Within HSEsol, Ag4Zn7In4AsTe16 (I-4) is found to have a D_calc of 5.84 g/cm³.

A (10-10) slab of Y3Pd2Ag3 intermetallic (P-62m) was studied in r2SCAN+rVV10, where its γ_surf equals 1.36 J m⁻².

LiMgPt2Al2 intermetallic (P-3m1) was studied in r²SCAN, where its D_calc equals 9.07 g/cm³, its decomposition energy (negative if stable) equals -17 meV atom⁻¹, its cohesive energy (E_coh) equals 4.57 eV per atom and its Fermi-level density of states equals 0.17 per eV per atom.

Al2SiTe (I-42d) (pair: Si Te) was studied in a learned potential, where its lowest two-atom swap energy from a machine-learned potential (MLIP-relaxed cells, no DFT relaxation) equals 0.83 eV and its lowest alternative site-ordering energy with the crystal as zero, by MLIP on cells optimised with the MLIP and not DFT (smallest cells, or any cell when clearly below zero) equals 8 meV atom⁻¹.

Within HSE06+D3, In2GeS (I-42d) is found to have a total magnetic moment per atom of 0.00 μ_B/atom.

SnHPO4 (P21/c) was studied in r2SCAN+rVV10, where its incompressibility equals 33 GPa.

In7RuV8O32 (indium ruthenium vanadium oxide) (C2/m) was studied in HSE, where its atomic volume equals 13.4 A^3/atom.

Fe in dilute solid solution in Hf24FeGe15 (hafnium iron germanide) (Imm2) was studied in r²SCAN (remark: with the Fe on Hf), where its dissolution energy of the dopant equals 0.91 eV, its E_sol(dopant) at the solubility limit equals 1.05 eV, its ΔV per solute atom equals -7.5 Å^3 and its binding energy of the impurity-vacancy pair equals 0.43 eV.